Computed values

At the r²SCAN level, Ga4B2P5Sb (No. 156) shows a heat of formation of -0.14 eV atom⁻¹.